Simulation summary

Formula, System, Method, Remark, Oxygen K-edge photoabsorption onset (defined by σ reaching 0.25 Mb) [eV], Centroid energy of the O K-edge absorption spectrum between 528 and 548 eV [eV], Position of the 1st of 2 absorption peaks at the O K edge [eV], hν at the 2nd of 2 O K-edge absorption maxima [eV]
low-density non-crystalline InGaZnO4 (mass density 5.53 g/cm³), "O atom (neighbours Ga at 1.85 Å (which has 4 O), Ga at 1.87 Å (4 O), Zn at 1.96 Å (4 O)), pristine structure from quench run 4, 1 eV line broadening, absolute energy scale set by the measured peak of ZnO", LAK with a full core hole on r2SCAN geometries, such values missed their lab check; a learned potential made the glass, 532.47, 538.78, 535.8, 540.9